HISS gives a neutral tellurium interstitial in Zr6RuTe2 [#157] (27-atom simulation cell) a density of states within about 0.4 eV of the Fermi level of 0.512 states/eV per atom.
r²SCAN+SOC predicts that zirconium on the tungsten site (site 2 of 2) in HfW3C4 [#2] (sublattice concentration 1/12) (remark: doubtful: the cells may differ in a second way, such as a distortion that only some of them made, so their differences needn't come from the stated change) has a density of states within about 0.4 eV of the Fermi level of 0.278 states/eV per atom.
optB86b-vdW gives W substituting for Au in L10 AuCu [P4/mmm] (1 in 16) a density of states within about 0.4 eV of the Fermi level of 0.374 states/eV per atom.
HSE06 gives a neutral platinum-on-germanium antisite defect in Pt5NiGeSi2 [#5] (36-atom simulation cell) a density of states within about 0.4 eV of the Fermi level of 0.266 states/eV per atom.
HSE06 predicts that a neutral iridium-on-zirconium antisite defect in Mg3ZrIr4 [#229] (32-atom simulation cell) has a density of states within about 0.4 eV of the Fermi level of 0.324 states/eV per atom.
HSE06 gives Fe8Zn [#139] a density of states within about 0.4 eV of the Fermi level of 0.399 states/eV per atom, a spin polarisation near the Fermi level of -43.67 % and a largest spin moment on one atom of 2.962 μB.
HISS predicts that the neutral ruthenium vacancy in CaRu2Zn2B [#123] (24-atom simulation cell) has a density of states within about 0.4 eV of the Fermi level of 0.356 states/eV per atom.
HSE06 predicts that Zr5Ga3 [#193] has a density of states within about 0.4 eV of the Fermi level of 0.648 states/eV per atom.
HSE06 gives lithium on the palladium site (site 1 of 2) in La8PtPd5 [#82] (sublattice concentration 1/10) a density of states within about 0.4 eV of the Fermi level of 0.783 states/eV per atom.
HSE06 gives W2TiVO8 [#10] (remark: not the ground state) a density of states within about 0.4 eV of the Fermi level of 0.190 states/eV per atom, a spin polarisation near the Fermi level of 56.16 % and a largest spin moment on one atom of 1.798 μB.
AM05 gives TaNb2Mn3 [P4/mmm] a density of states within about 0.4 eV of the Fermi level of 0.499 states/eV per atom.
r²SCAN+SOC predicts that Cd substituting for In in Pt9ZnIn2 [P4/mmm] (1 in 4) has a density of states within about 0.4 eV of the Fermi level of 0.740 states/eV per atom.